DFT results

## neon–palladium neutral-atom pair in isolation, positive sign corresponds to δ+ on Pd, lowest electronic state obtained
scalar-relativistic r2SCAN results
dipole moment with the atoms 0.2 Å apart: -1.62 D
dipole moment with the atoms 0.25 Å apart: -3.09 D
dipole moment with the atoms 0.3 Å apart: -2.99 D
dipole moment with the atoms 0.35 Å apart: -2.68 D
dipole moment with the atoms 0.4 Å apart: -2.75 D
dipole moment with the atoms 0.45 Å apart: -0.17 D

## germanium–arsenic neutral-atom pair in isolation, lowest electronic state identified
scalar-relativistic r2SCAN results
energy of the next electron configuration found above the lowest at 0.25 Å separation: 0.49 eV
energy of the next electron configuration found above the lowest at 0.45 Å separation: 0.91 eV
energy of the next electron configuration found above the lowest at 0.5 Å separation: 0.28 eV
energy of the next electron configuration found above the lowest at 0.6 Å separation: 0.23 eV
energy of the next electron configuration found above the lowest at 2 Å separation: 0.29 eV

## Ge(100)-p(2×2) + 1.6 Br/nm², adsorbed on the bare buckled-dimer surface, removal of one surface atom as GeBr2(g), A = 1.28 nm² per surface cell
HSE06//r2SCAN+rVV10 results
remark: not checked against measurements; an upper bound
removal energy of the most easily removed site found, with surface species providing any ligands: 3.58 eV

## SiO2 on Si(110), Si dangling bond (backed by three Si, a centre of the Pb family) near the interface, 0.7 Å into the Si from interface 2, total charge 0, reaction: Si• + H2 → Si-H + H
r2SCAN + transition-state theory with a kT/h prefactor results
remark: one path at one site in one model; the released atom ends up bonded, not free; the same calculation in HSE06 missed its lab check
log10 of the ZPE-corrected forward rate constant in s⁻¹ at 125 °C: 2.1
log10 of the ZPE-corrected forward rate constant in s⁻¹ at 400 °C: 6.7
base-10 logarithm of the reverse rate constant (s⁻¹) including zero-point energy at 125 °C: 6.5
base-10 logarithm of the reverse rate constant (s⁻¹) including zero-point energy at 400 °C: 9.4

## wurtzite AlN with Y on 8.33% of the cation sites, (0001) film at +1% biaxial strain, one quasi-random Al44Y4N48 cell
r2SCAN+rVV10 results
average QTAIM atomic charge of Al: 2.49 e
average QTAIM atomic charge of Y: 1.98 e
average QTAIM atomic charge of N: -2.45 e

## splitting of Si(CH3)2(OH)* into co-products Si(CH3)2* and OH* on the (0001) face of ruthenium
harmonic transition-state theory on optB88-vdW//rev-vdW-DF2 results
remark: the same calculation in rev-vdW-DF2 missed its lab check on barriers
log₁₀ of the forward rate constant k_f (s⁻¹) at 200 °C: 4.8
log₁₀ of the forward rate constant k_f (s⁻¹) at 300 °C: 6.2
log₁₀ of the forward rate constant k_f (s⁻¹) at 400 °C: 7.2
300 °C reverse rate constant per site at unit coverages, log10(k/s⁻¹): 8.9

## calcium–rhenium neutral-atom pair in isolation, zero of energy at infinitely separated atoms, lowest electronic state obtained
scalar-relativistic MP2 results
remark: not checked against measurements
E_int at R = 0.7 Å: 636.6 eV
E_int at R = 0.8 Å: 376.8 eV
E_int at R = 0.9 Å: 227.9 eV

## thin SiC layer, melted and quenched, on top of an fcc-Cu(111) surface, layer areal density 43 atoms/nm², average of 2 samples, 89 Å² in-plane cell
r2SCAN meta-GGA results
remark: not checked against measurements; a learned potential made the layer
share of surface-reflected electrons that conserve k∥: 0.12
proportion of electrons scattered into another band on reflection: 0.00

## CO adsorbed on the Si-precovered (5.2 nm⁻²), Ni/Si-terminated (111) surface of NiSi, lateral cell area: 1.16 nm²
rev-vdW-DF2 results
nearest-neighbour C_ads–Ni_surf distance: 1.79 angstrom
C–O bond length in the adsorbate: 1.15 angstrom

## F_O defect in a-In-Ga-O (In/Ga = 3/1), O site, pre-defect bonds 1.84/1.88 Å to Ga and 2.18 Å to In, E_F = E_C, vs. ½F2 and ½O2
HISS results
remark: a learned potential made the glass; not checked against measurements; one site in one model; in a larger cell the conduction band may take its electrons
formation energy in charge state -1: 1.27 eV

## CaHfO3 (perovskite), biaxially strained (111) film, ε = -2%, space group P21/c
HSE06 on r2SCAN+rVV10 geometries results
remark: not checked against measurements
computed band gap: 6.11 eV

## amorphous In-Ga-Zn oxide (In:Ga:Zn = 4:1:1), O atom (bonded to 3 In and 1 Zn at 2.00 to 2.32 Å), defect-free, quenched sample 4
r2SCAN with semicore states results
remark: such values missed their lab check; a learned potential made the glass
oxygen-17 quadrupolar coupling C_Q: -2.74 MHz